Relaxed structures from a DFT study of a neutral S atom on N's site in clean AlN(11-20)

They can include metastable forms, forms that only their symmetry keeps from distorting, and reference structures, such as a clean host or a free molecule. Many lattices were held, and may come from another functional. Learned potentials proposed many of the starting structures, and made any amorphous part.

A slab (64 Al, 16 H, 63 N and 1 S atoms, net moment 1 μB), relaxed in r2SCAN+rVV10 with the first 32 atoms held:
144
Lattice="10.7519 0 0 0 9.9456 0 0 0 25" pbc="T T F"
H 1.041 1.994 6
H 6.417 1.994 6
H 4.335 4.48 6
H 9.71 4.48 6
H 1.041 6.966 6
H 6.417 6.966 6
H 4.335 9.453 6
H 9.71 9.453 6
H 4.064 2.213 6.469
H 9.44 2.213 6.469
H 1.312 4.699 6.469
H 6.688 4.699 6.469
H 4.064 7.186 6.469
H 9.44 7.186 6.469
H 1.312 9.672 6.469
H 6.688 9.672 6.469
Al 3.584 0 7.3
Al 8.96 0 7.3
N 3.584 1.898 7.3
N 8.96 1.898 7.3
Al 1.792 2.486 7.3
Al 7.168 2.486 7.3
N 1.792 4.385 7.3
N 7.168 4.385 7.3
Al 3.584 4.973 7.3
Al 8.96 4.973 7.3
N 3.584 6.871 7.3
N 8.96 6.871 7.3
Al 1.792 7.459 7.3
Al 7.168 7.459 7.3
N 1.792 9.357 7.3
N 7.168 9.357 7.3
Al 0.872 0.027 8.841
Al 6.247 0.027 8.839
Al 4.503 2.513 8.844
Al 9.88 2.513 8.841
Al 0.872 4.999 8.841
Al 6.247 4.999 8.842
Al 4.504 7.485 8.841
Al 9.881 7.486 8.839
N 0.911 1.915 8.865
N 6.286 1.915 8.864
N 4.465 4.401 8.867
N 9.842 4.401 8.864
N 0.911 6.887 8.863
N 6.285 6.886 8.862
N 4.465 9.374 8.863
N 9.842 9.374 8.862
Al 3.576 0.023 10.403
Al 8.953 0.022 10.401
N 3.59 1.92 10.394
N 8.965 1.919 10.386
Al 1.799 2.508 10.407
Al 7.174 2.508 10.406
N 1.786 4.404 10.389
N 7.16 4.405 10.39
Al 3.576 4.993 10.409
Al 8.952 4.995 10.403
N 3.59 6.89 10.387
N 8.966 6.891 10.384
Al 1.8 7.481 10.403
Al 7.175 7.481 10.401
N 1.786 9.378 10.386
N 7.162 9.377 10.383
Al 0.893 0.022 11.943
Al 6.268 0.023 11.937
Al 9.858 2.507 11.944
Al 0.892 4.993 11.944
Al 6.266 4.994 11.946
N 0.899 6.891 11.95
N 6.273 6.89 11.946
Al 4.482 7.48 11.941
Al 9.86 7.481 11.938
N 4.476 9.379 11.949
N 9.854 9.378 11.946
N 0.899 1.919 11.954
N 6.273 1.919 11.952
Al 4.482 2.506 11.957
N 4.476 4.404 11.962
N 9.851 4.405 11.951
Al 3.582 0.03 13.498
Al 8.957 0.021 13.496
N 3.588 1.927 13.516
N 8.954 1.917 13.49
Al 1.793 2.504 13.511
Al 7.162 2.506 13.509
N 1.789 4.403 13.498
N 7.157 4.405 13.505
Al 3.58 4.985 13.512
Al 8.949 4.992 13.498
N 3.587 6.882 13.492
N 8.959 6.889 13.486
Al 1.796 7.478 13.501
Al 7.17 7.48 13.493
N 1.794 9.376 13.492
N 7.167 9.376 13.483
Al 0.892 0.021 15.035
Al 6.268 0.028 15.022
Al 9.849 2.498 15.038
N 9.833 4.399 15.047
Al 0.872 4.987 15.03
N 0.905 6.887 15.048
N 6.279 6.886 15.043
Al 4.489 7.488 15.023
Al 9.865 7.48 15.025
N 4.475 9.378 15.037
N 9.853 9.379 15.041
N 0.897 1.919 15.055
N 6.272 1.922 15.054
Al 4.477 2.486 15.102
N 4.465 4.399 15.097
Al 6.26 4.991 15.05
Al 8.957 0.018 16.632
N 3.579 1.89 16.643
N 8.93 1.911 16.598
N 1.767 4.381 16.601
N 7.142 4.378 16.629
Al 3.508 5.013 16.588
Al 8.943 4.968 16.634
N 3.582 6.885 16.588
N 8.964 6.862 16.584
Al 1.793 7.471 16.646
Al 7.2 7.482 16.605
N 1.786 9.359 16.607
N 7.193 9.357 16.557
Al 3.569 9.942 16.623
Al 1.803 2.474 16.661
Al 7.124 2.47 16.677
Al 0.733 0.109 17.975
Al 6.175 0.055 17.952
Al 9.98 2.591 17.962
Al 0.717 5.071 17.973
Al 6.263 5.133 18.038
Al 4.646 7.551 17.965
Al 10.007 7.56 17.952
N 6.248 1.825 18.141
N 0.856 1.878 18.126
N 9.827 4.364 18.137
N 0.888 6.838 18.128
N 6.322 6.902 18.12
N 4.51 9.325 18.095
N 9.849 9.326 18.121
Al 4.433 2.089 18.379
S 4.27 4.484 18.724

A slab (64 Al, 16 H, 63 N and 1 S atoms, net moment 1 μB), relaxed in r2SCAN+rVV10 with the first 32 atoms held:
144
Lattice="10.7519 0 0 0 9.9456 0 0 0 25" pbc="T T F"
H 1.041 1.994 6
H 6.417 1.994 6
H 4.335 4.48 6
H 9.71 4.48 6
H 1.041 6.966 6
H 6.417 6.966 6
H 4.335 9.453 6
H 9.71 9.453 6
H 4.064 2.213 6.469
H 9.44 2.213 6.469
H 1.312 4.699 6.469
H 6.688 4.699 6.469
H 4.064 7.186 6.469
H 9.44 7.186 6.469
H 1.312 9.672 6.469
H 6.688 9.672 6.469
Al 3.584 0 7.3
Al 8.96 0 7.3
N 3.584 1.898 7.3
N 8.96 1.898 7.3
Al 1.792 2.486 7.3
Al 7.168 2.486 7.3
N 1.792 4.385 7.3
N 7.168 4.385 7.3
Al 3.584 4.973 7.3
Al 8.96 4.973 7.3
N 3.584 6.871 7.3
N 8.96 6.871 7.3
Al 1.792 7.459 7.3
Al 7.168 7.459 7.3
N 1.792 9.357 7.3
N 7.168 9.357 7.3
Al 0.871 0.026 8.84
Al 6.248 0.026 8.841
Al 4.505 2.512 8.841
Al 9.88 2.512 8.843
Al 0.871 4.999 8.839
Al 6.248 4.999 8.838
Al 4.504 7.486 8.84
Al 9.88 7.485 8.842
N 0.91 1.914 8.864
N 6.287 1.914 8.866
N 4.466 4.4 8.862
N 9.841 4.401 8.865
N 0.909 6.887 8.862
N 6.287 6.887 8.864
N 4.466 9.374 8.863
N 9.841 9.374 8.865
Al 3.577 0.021 10.404
Al 8.953 0.021 10.407
N 3.591 1.918 10.387
N 8.968 1.918 10.393
Al 1.799 2.507 10.405
Al 7.177 2.506 10.408
N 1.785 4.404 10.384
N 7.164 4.402 10.382
Al 3.576 4.994 10.401
Al 8.954 4.994 10.407
N 3.59 6.89 10.384
N 8.966 6.89 10.39
Al 1.798 7.481 10.402
Al 7.176 7.481 10.405
N 1.786 9.377 10.385
N 7.162 9.377 10.388
Al 0.891 0.02 11.94
Al 6.27 0.022 11.945
Al 4.486 2.505 11.944
N 4.48 4.403 11.945
Al 0.888 4.993 11.938
Al 6.271 4.989 11.928
N 0.896 6.889 11.946
Al 4.484 7.479 11.939
Al 9.858 7.478 11.949
N 4.479 9.376 11.949
N 0.899 1.917 11.951
N 6.28 1.919 11.959
Al 9.86 2.506 11.953
N 9.848 4.404 11.958
N 6.277 6.887 11.953
N 9.851 9.377 11.956
Al 3.58 0.02 13.5
Al 8.958 0.02 13.512
N 3.591 1.915 13.495
N 8.966 1.92 13.512
Al 1.798 2.501 13.504
Al 7.172 2.493 13.523
N 1.791 4.397 13.477
N 7.165 4.4 13.493
Al 3.569 4.987 13.49
Al 8.963 4.987 13.519
N 3.583 6.885 13.484
N 8.961 6.883 13.505
Al 1.791 7.479 13.496
Al 7.178 7.484 13.502
N 1.789 9.375 13.486
N 7.172 9.37 13.49
Al 6.182 5.059 14.932
Al 0.889 0.02 15.031
Al 4.5 2.491 15.044
N 4.461 4.393 15.034
Al 0.929 4.984 15.033
N 0.899 6.884 15.042
Al 4.469 7.486 15.032
Al 9.863 7.482 15.044
Al 6.261 9.909 15.042
N 0.913 1.918 15.056
N 6.289 1.862 15.059
Al 9.867 2.489 15.066
N 9.88 4.398 15.06
N 6.276 6.92 15.056
N 4.459 9.375 15.052
N 9.846 9.37 15.056
Al 3.554 0.034 16.639
N 9.004 1.84 16.648
N 3.612 1.924 16.609
Al 1.834 2.497 16.649
N 1.838 4.385 16.578
N 3.573 6.856 16.565
N 8.983 6.901 16.646
Al 1.81 7.463 16.62
N 7.163 9.349 16.635
N 1.787 9.357 16.574
Al 7.175 2.153 16.71
Al 3.623 4.968 16.67
Al 9.195 5.041 16.694
Al 7.147 7.423 16.719
Al 8.979 9.884 16.684
S 7.103 4.392 16.868
Al 0.781 0.091 17.973
Al 4.648 2.61 18.021
Al 10.068 2.572 17.995
Al 0.893 5.059 18.015
Al 4.533 7.583 17.954
Al 10.068 7.552 18.015
Al 6.041 9.912 18.044
N 0.95 1.855 18.14
N 0.957 6.84 18.136
N 6.212 1.732 18.196
N 10.011 4.346 18.167
N 4.386 4.376 18.24
N 6.178 6.96 18.221
N 4.349 9.332 18.152
N 9.902 9.313 18.174
Al 5.941 5.225 18.809

A slab (64 Al, 16 H, 63 N and 1 S atoms, net moment 1 μB), relaxed in r2SCAN+rVV10 with the first 32 atoms held:
144
Lattice="10.7519 0 0 0 9.9456 0 0 0 25" pbc="T T F"
H 1.041 1.994 6
H 6.417 1.994 6
H 4.335 4.48 6
H 9.71 4.48 6
H 1.041 6.966 6
H 6.417 6.966 6
H 4.335 9.453 6
H 9.71 9.453 6
H 4.064 2.213 6.469
H 9.44 2.213 6.469
H 1.312 4.699 6.469
H 6.688 4.699 6.469
H 4.064 7.186 6.469
H 9.44 7.186 6.469
H 1.312 9.672 6.469
H 6.688 9.672 6.469
Al 3.584 0 7.3
Al 8.96 0 7.3
N 3.584 1.898 7.3
N 8.96 1.898 7.3
Al 1.792 2.486 7.3
Al 7.168 2.486 7.3
N 1.792 4.385 7.3
N 7.168 4.385 7.3
Al 3.584 4.973 7.3
Al 8.96 4.973 7.3
N 3.584 6.871 7.3
N 8.96 6.871 7.3
Al 1.792 7.459 7.3
Al 7.168 7.459 7.3
N 1.792 9.357 7.3
N 7.168 9.357 7.3
Al 0.872 0.025 8.844
Al 6.249 0.026 8.842
Al 4.506 2.508 8.841
Al 9.879 2.511 8.844
Al 0.868 4.999 8.839
Al 6.25 4.999 8.841
Al 4.505 7.488 8.839
Al 9.88 7.485 8.843
N 0.911 1.914 8.866
N 6.288 1.914 8.866
N 4.47 4.396 8.851
N 9.839 4.4 8.864
N 0.911 6.887 8.866
N 6.287 6.887 8.865
N 4.466 9.374 8.863
N 9.841 9.373 8.865
Al 3.577 0.023 10.403
Al 8.953 0.02 10.408
N 3.592 1.918 10.39
N 8.966 1.916 10.391
Al 1.799 2.504 10.41
Al 7.175 2.507 10.41
N 1.785 4.404 10.387
N 7.157 4.403 10.391
Al 3.576 4.991 10.371
Al 8.947 4.993 10.404
N 3.592 6.887 10.386
N 8.966 6.89 10.39
Al 1.799 7.48 10.41
Al 7.176 7.479 10.407
N 1.787 9.377 10.393
N 7.162 9.377 10.388
Al 6.275 0.024 11.949
N 4.471 4.4 11.923
N 9.848 4.395 11.942
Al 0.866 4.989 11.935
Al 4.495 7.49 11.937
N 4.486 9.372 11.941
Al 0.89 0.02 11.952
N 0.902 1.916 11.959
N 6.277 1.924 11.963
Al 4.479 2.491 11.958
Al 9.861 2.498 11.952
Al 6.275 4.988 11.955
N 0.898 6.886 11.956
N 6.278 6.883 11.955
Al 9.858 7.48 11.951
N 9.853 9.376 11.953
Al 3.461 5.085 13.321
Al 8.972 0.017 13.518
N 3.572 1.847 13.482
N 8.977 1.915 13.508
Al 1.795 2.491 13.524
Al 7.18 2.487 13.526
N 1.749 4.399 13.493
N 7.208 4.395 13.495
Al 9.005 4.983 13.512
N 3.575 6.936 13.491
N 8.97 6.88 13.502
Al 1.764 7.486 13.529
Al 7.184 7.484 13.499
N 1.768 9.369 13.509
N 7.182 9.366 13.483
Al 3.565 9.896 13.493
Al 0.893 0.019 15.076
N 6.321 1.84 15.065
N 0.926 1.925 15.086
Al 4.481 2.102 15.085
Al 9.876 2.501 15.066
N 9.86 4.403 15.088
Al 0.91 4.987 15.105
Al 6.513 5.076 15.073
N 0.902 6.881 15.078
N 6.299 6.927 15.059
Al 4.47 7.462 15.118
Al 9.855 7.465 15.068
N 4.47 9.395 15.074
N 9.85 9.369 15.066
Al 6.309 9.889 15.06
S 4.419 4.364 15.163
N 8.977 1.891 16.615
N 7.198 4.368 16.647
N 8.936 6.86 16.619
N 7.185 9.339 16.625
N 1.767 9.351 16.642
Al 8.95 0 16.665
N 3.57 1.811 16.683
Al 1.815 2.472 16.72
Al 7.196 2.466 16.669
N 1.753 4.381 16.733
Al 8.965 4.967 16.71
N 3.56 6.932 16.683
Al 1.774 7.469 16.698
Al 7.149 7.463 16.711
Al 3.57 9.859 16.75
Al 3.42 5.129 17.121
Al 0.723 0.082 18.02
Al 6.136 0.07 17.998
Al 4.663 2.508 18.024
Al 9.998 2.561 18.014
Al 6.12 5.062 18.029
Al 9.956 7.57 17.998
N 6.32 1.84 18.149
Al 0.665 5.073 18.08
N 0.882 1.849 18.183
N 9.805 4.324 18.215
N 0.824 6.84 18.153
N 6.249 6.827 18.156
N 4.513 9.337 18.207
N 9.825 9.337 18.167
N 4.522 4.266 18.275
Al 4.522 7.513 18.35

A slab (64 Al, 16 H, 63 N and 1 S atoms, net moment 1 μB), relaxed in r2SCAN+rVV10 with the first 32 atoms held:
144
Lattice="10.7519 0 0 0 9.9456 0 0 0 25" pbc="T T F"
H 1.041 1.994 6
H 6.417 1.994 6
H 4.335 4.48 6
H 9.71 4.48 6
H 1.041 6.966 6
H 6.417 6.966 6
H 4.335 9.453 6
H 9.71 9.453 6
H 4.064 2.213 6.469
H 9.44 2.213 6.469
H 1.312 4.699 6.469
H 6.688 4.699 6.469
H 4.064 7.186 6.469
H 9.44 7.186 6.469
H 1.312 9.672 6.469
H 6.688 9.672 6.469
Al 3.584 0 7.3
Al 8.96 0 7.3
N 3.584 1.898 7.3
N 8.96 1.898 7.3
Al 1.792 2.486 7.3
Al 7.168 2.486 7.3
N 1.792 4.385 7.3
N 7.168 4.385 7.3
Al 3.584 4.973 7.3
Al 8.96 4.973 7.3
N 3.584 6.871 7.3
N 8.96 6.871 7.3
Al 1.792 7.459 7.3
Al 7.168 7.459 7.3
N 1.792 9.357 7.3
N 7.168 9.357 7.3
Al 0.873 0.026 8.844
Al 6.249 0.026 8.842
Al 4.506 2.508 8.841
Al 9.879 2.511 8.844
Al 0.869 4.999 8.839
Al 6.25 4.999 8.841
Al 4.505 7.488 8.839
Al 9.88 7.486 8.842
N 0.911 1.914 8.866
N 6.288 1.914 8.867
N 4.47 4.396 8.852
N 9.839 4.4 8.864
N 0.911 6.887 8.865
N 6.286 6.887 8.865
N 4.466 9.374 8.863
N 9.842 9.373 8.865
Al 3.577 0.023 10.404
Al 8.953 0.02 10.408
N 3.592 1.918 10.39
N 8.966 1.916 10.391
Al 1.799 2.505 10.41
Al 7.176 2.507 10.41
N 1.786 4.404 10.386
N 7.158 4.403 10.39
Al 3.577 4.991 10.372
Al 8.947 4.993 10.403
N 3.592 6.887 10.387
N 8.966 6.89 10.389
Al 1.799 7.48 10.409
Al 7.176 7.479 10.406
N 1.787 9.377 10.392
N 7.161 9.377 10.389
Al 6.275 0.024 11.949
N 4.472 4.4 11.925
N 9.849 4.395 11.94
Al 0.868 4.989 11.935
Al 4.495 7.49 11.937
Al 9.859 7.481 11.949
N 4.486 9.373 11.943
Al 0.89 0.021 11.951
N 0.903 1.917 11.958
N 6.278 1.924 11.963
Al 4.48 2.491 11.958
Al 9.861 2.498 11.951
Al 6.276 4.988 11.955
N 0.898 6.886 11.953
N 6.278 6.883 11.955
N 9.853 9.376 11.953
Al 3.464 5.08 13.325
Al 8.972 0.017 13.518
N 3.575 1.85 13.486
N 8.977 1.914 13.508
Al 1.795 2.493 13.524
Al 7.181 2.487 13.525
N 1.752 4.399 13.491
N 7.21 4.395 13.494
Al 9.008 4.983 13.51
N 3.575 6.933 13.492
N 8.971 6.881 13.5
Al 1.764 7.486 13.525
Al 7.185 7.485 13.498
N 1.769 9.369 13.507
N 7.181 9.367 13.485
Al 3.565 9.899 13.495
Al 0.892 0.021 15.072
N 6.32 1.843 15.067
N 0.926 1.923 15.082
Al 4.483 2.122 15.086
Al 9.878 2.503 15.065
N 9.863 4.402 15.08
Al 0.911 4.983 15.114
Al 6.522 5.072 15.075
N 0.906 6.88 15.071
N 6.3 6.924 15.06
Al 4.47 7.454 15.109
Al 9.859 7.465 15.064
N 4.467 9.387 15.08
N 9.849 9.37 15.066
Al 6.306 9.892 15.059
S 4.421 4.379 15.178
N 8.982 1.896 16.617
N 7.221 4.368 16.646
N 8.94 6.858 16.613
N 7.182 9.338 16.625
N 1.767 9.35 16.636
Al 8.95 0.005 16.666
N 3.574 1.818 16.687
Al 1.808 2.477 16.718
Al 7.204 2.467 16.67
N 1.742 4.377 16.721
Al 9.001 4.966 16.716
N 3.556 6.92 16.694
Al 1.757 7.468 16.692
Al 7.166 7.461 16.698
Al 3.558 9.872 16.744
Al 3.388 5.109 17.165
Al 0.712 0.073 18.015
Al 6.138 0.071 17.999
Al 4.666 2.52 18.024
Al 10.011 2.577 18.018
Al 6.144 5.048 18.018
Al 9.958 7.567 17.991
N 6.316 1.837 18.147
N 0.826 6.864 18.147
N 0.882 1.835 18.176
N 9.835 4.339 18.221
Al 0.744 5.065 18.202
N 6.259 6.82 18.151
Al 4.572 7.523 18.209
N 4.509 9.323 18.205
N 9.812 9.334 18.167
N 4.547 4.274 18.286

A slab (64 Al, 16 H, 63 N and 1 S atoms, net moment 1 μB), relaxed in r2SCAN+rVV10 with the first 32 atoms held:
144
Lattice="10.7519 0 0 0 9.9456 0 0 0 25" pbc="T T F"
H 1.041 1.994 6
H 6.417 1.994 6
H 4.335 4.48 6
H 9.71 4.48 6
H 1.041 6.966 6
H 6.417 6.966 6
H 4.335 9.453 6
H 9.71 9.453 6
H 4.064 2.213 6.469
H 9.44 2.213 6.469
H 1.312 4.699 6.469
H 6.688 4.699 6.469
H 4.064 7.186 6.469
H 9.44 7.186 6.469
H 1.312 9.672 6.469
H 6.688 9.672 6.469
Al 3.584 0 7.3
Al 8.96 0 7.3
N 3.584 1.898 7.3
N 8.96 1.898 7.3
Al 1.792 2.486 7.3
Al 7.168 2.486 7.3
N 1.792 4.385 7.3
N 7.168 4.385 7.3
Al 3.584 4.973 7.3
Al 8.96 4.973 7.3
N 3.584 6.871 7.3
N 8.96 6.871 7.3
Al 1.792 7.459 7.3
Al 7.168 7.459 7.3
N 1.792 9.357 7.3
N 7.168 9.357 7.3
Al 0.872 0.025 8.845
Al 6.247 0.028 8.839
Al 4.503 2.508 8.846
Al 9.879 2.511 8.848
Al 0.865 4.997 8.839
Al 6.243 4.998 8.81
Al 4.501 7.487 8.845
Al 9.881 7.485 8.844
N 0.91 1.912 8.866
N 6.287 1.914 8.865
N 4.465 4.4 8.862
N 9.836 4.399 8.866
N 0.91 6.886 8.865
N 6.286 6.884 8.864
N 4.465 9.374 8.867
N 9.84 9.374 8.866
Al 3.572 0.021 10.411
Al 8.96 0.024 10.414
N 3.591 1.914 10.392
N 8.969 1.924 10.404
Al 1.798 2.496 10.413
Al 7.171 2.491 10.417
N 1.778 4.392 10.374
N 7.156 4.399 10.354
Al 3.545 4.988 10.388
Al 8.959 4.988 10.417
N 3.588 6.884 10.388
N 8.97 6.883 10.396
Al 1.797 7.48 10.411
Al 7.189 7.493 10.393
N 1.784 9.375 10.391
N 7.17 9.373 10.377
Al 6.14 5.083 11.747
N 6.263 1.847 11.939
N 4.435 4.394 11.935
Al 0.939 4.98 11.95
N 6.263 6.933 11.94
Al 9.878 7.484 11.945
N 9.865 9.367 11.948
Al 6.251 9.9 11.934
Al 0.905 0.015 11.964
N 0.912 1.912 11.967
Al 4.481 2.486 11.964
Al 9.87 2.486 11.975
N 9.896 4.395 11.952
N 0.911 6.878 11.96
Al 4.451 7.488 11.963
N 4.453 9.369 11.962
Al 3.577 0.014 13.538
N 9.004 1.839 13.52
N 3.598 1.913 13.521
Al 7.169 2.113 13.547
Al 1.801 2.492 13.541
N 1.801 4.391 13.517
Al 3.595 4.976 13.55
Al 9.227 5.071 13.548
N 3.589 6.872 13.512
N 8.994 6.922 13.517
Al 1.794 7.462 13.535
Al 7.165 7.454 13.546
N 1.787 9.362 13.513
N 7.166 9.38 13.517
Al 9.002 9.892 13.538
S 7.14 4.359 13.569
Al 0.901 0.001 15.081
N 6.267 1.828 15.122
N 0.919 1.898 15.083
Al 4.488 2.473 15.104
Al 9.87 2.471 15.092
N 4.43 4.38 15.123
N 9.901 4.377 15.108
Al 0.942 4.961 15.11
N 0.913 6.863 15.078
N 6.264 6.919 15.107
Al 4.453 7.474 15.084
Al 9.878 7.467 15.112
N 4.444 9.356 15.081
N 9.859 9.352 15.099
Al 6.247 9.885 15.125
Al 6.118 5.081 15.447
N 8.964 1.875 16.647
N 3.567 6.839 16.627
N 8.963 6.84 16.642
N 1.786 9.334 16.635
N 3.588 1.876 16.659
Al 1.811 2.461 16.708
Al 7.175 2.465 16.736
N 7.173 4.347 16.746
N 1.801 4.354 16.665
Al 8.937 4.94 16.729
Al 1.802 7.442 16.692
Al 7.182 7.44 16.739
N 7.176 9.322 16.658
Al 3.564 9.93 16.707
Al 8.944 9.927 16.706
Al 3.568 4.949 16.758
Al 6.092 0.033 18.031
Al 0.736 0.063 18.015
Al 4.648 2.588 18.043
Al 10.013 2.562 18.033
Al 0.756 5.053 18.028
Al 4.63 7.499 18.006
Al 10 7.52 18.034
N 0.892 1.828 18.175
N 6.25 1.793 18.173
N 9.891 4.327 18.177
N 4.505 4.354 18.195
N 0.898 6.825 18.172
N 6.254 6.811 18.157
N 4.451 9.27 18.171
N 9.854 9.292 18.177
Al 6.263 4.984 18.444

A slab (64 Al, 16 H, 63 N and 1 S atoms, net moment 1 μB), relaxed in r2SCAN+rVV10 with the first 32 atoms held:
144
Lattice="10.7519 0 0 0 9.9456 0 0 0 25" pbc="T T F"
H 1.041 1.994 6
H 6.417 1.994 6
H 4.335 4.48 6
H 9.71 4.48 6
H 1.041 6.966 6
H 6.417 6.966 6
H 4.335 9.453 6
H 9.71 9.453 6
H 4.064 2.213 6.469
H 9.44 2.213 6.469
H 1.312 4.699 6.469
H 6.688 4.699 6.469
H 4.064 7.186 6.469
H 9.44 7.186 6.469
H 1.312 9.672 6.469
H 6.688 9.672 6.469
Al 3.584 0 7.3
Al 8.96 0 7.3
N 3.584 1.898 7.3
N 8.96 1.898 7.3
Al 1.792 2.486 7.3
Al 7.168 2.486 7.3
N 1.792 4.385 7.3
N 7.168 4.385 7.3
Al 3.584 4.973 7.3
Al 8.96 4.973 7.3
N 3.584 6.871 7.3
N 8.96 6.871 7.3
Al 1.792 7.459 7.3
Al 7.168 7.459 7.3
N 1.792 9.357 7.3
N 7.168 9.357 7.3
Al 0.869 0.026 8.846
Al 6.258 0.031 8.849
Al 9.881 2.501 8.849
N 4.464 4.395 8.847
Al 0.844 4.993 8.828
Al 4.519 7.498 8.831
Al 9.88 7.487 8.847
N 0.915 1.912 8.866
N 6.291 1.922 8.876
Al 4.501 2.493 8.855
N 9.838 4.389 8.853
Al 6.262 4.993 8.855
N 0.912 6.881 8.866
N 6.292 6.88 8.871
N 4.477 9.369 8.854
N 9.841 9.373 8.864
Al 3.447 5.088 10.22
Al 8.97 0.016 10.423
N 3.578 1.845 10.374
N 8.982 1.912 10.401
Al 1.798 2.485 10.424
Al 7.189 2.487 10.432
N 1.745 4.395 10.378
N 7.21 4.396 10.389
Al 9.004 4.982 10.411
N 3.581 6.936 10.384
N 8.982 6.879 10.397
Al 1.766 7.489 10.429
Al 7.198 7.488 10.403
N 1.762 9.369 10.399
N 7.178 9.367 10.38
Al 3.558 9.899 10.393
Al 0.89 0.013 11.984
N 6.323 1.838 11.971
N 0.914 1.914 11.977
Al 4.487 2.09 11.987
Al 9.868 2.491 11.982
S 4.469 4.344 12.012
N 9.861 4.391 11.978
Al 0.899 4.978 11.997
Al 6.549 5.08 11.987
N 0.906 6.873 11.976
N 6.31 6.928 11.97
Al 4.484 7.468 11.997
Al 9.86 7.463 11.983
N 4.479 9.394 11.972
N 9.853 9.362 11.969
Al 6.323 9.891 11.978
N 8.978 1.892 13.523
N 8.971 6.859 13.524
N 1.768 9.352 13.526
N 7.183 9.35 13.537
N 3.571 1.826 13.564
Al 1.795 2.469 13.569
Al 7.183 2.467 13.552
N 1.749 4.379 13.575
N 7.213 4.374 13.551
Al 9.002 4.962 13.581
N 3.576 6.924 13.561
Al 1.763 7.472 13.565
Al 7.186 7.47 13.583
Al 3.564 9.882 13.597
Al 8.973 9.941 13.552
Al 3.439 5.089 13.843
N 0.909 1.883 15.101
N 6.283 1.893 15.081
Al 4.479 2.456 15.117
Al 9.865 2.464 15.099
N 9.84 4.362 15.122
Al 6.267 4.953 15.117
N 6.276 6.846 15.08
N 0.896 6.851 15.097
Al 9.855 7.443 15.103
N 4.484 9.341 15.106
N 9.85 9.342 15.086
Al 0.89 9.929 15.108
Al 6.27 9.937 15.098
N 4.465 4.361 15.168
Al 0.858 4.956 15.154
Al 4.495 7.46 15.18
N 8.962 1.86 16.639
N 8.932 6.836 16.637
N 1.792 9.315 16.649
N 7.176 9.315 16.624
N 3.585 1.847 16.658
Al 1.814 2.445 16.727
Al 7.184 2.454 16.711
N 1.788 4.344 16.689
N 7.16 4.348 16.665
Al 8.93 4.943 16.729
N 3.578 6.826 16.67
Al 1.816 7.417 16.73
Al 7.137 7.424 16.718
Al 3.586 9.891 16.733
Al 8.942 9.913 16.694
Al 3.573 4.952 16.813
Al 0.744 0.041 18.035
Al 6.122 0.023 18.015
Al 4.664 2.492 18.043
Al 10.007 2.535 18.027
Al 9.969 7.529 18.015
Al 0.727 5.039 18.064
Al 6.108 5.057 18.059
N 0.888 1.813 18.186
N 6.31 1.793 18.178
N 4.512 4.253 18.218
N 9.847 4.303 18.195
N 0.839 6.807 18.165
N 6.246 6.822 18.182
N 4.492 9.3 18.183
N 9.842 9.3 18.174
Al 4.494 7.466 18.36
